{"formula": "cubic Mg3NiO4", "sg": "Pm-3m", "xc": "r²SCAN+U", "specific heat at constant volume at 298 K [J g⁻¹ K⁻¹]": 0.768}
{"formula": "orthorhombic YAgSeS", "sg": "Cmm2", "xc": "DFT-r2SCAN", "specific heat at constant volume at 298 K [J g⁻¹ K⁻¹]": 0.309}
{"formula": "orthorhombic BaSrSn", "sg": "Pnma", "xc": "DFT-r2SCAN", "specific heat at constant volume at 298 K [J g⁻¹ K⁻¹]": 0.215}
{"formula": "orthorhombic Ca2VO3", "sg": "Immm", "xc": "r²SCAN+U", "specific heat at constant volume at 298 K [J g⁻¹ K⁻¹]": 0.684}